Computed values

Within rev-vdW-DF2, the cyclo[CH(SiH)CHCHCHCH](a) → Cp(a) + SiH(a) step on a CoSi₂(110) slab with mixed Co–Si termination (remark: this method missed its lab check) is found to have a forward barrier E_a,fwd, referenced to the adsorbed reactant of 0.61 eV.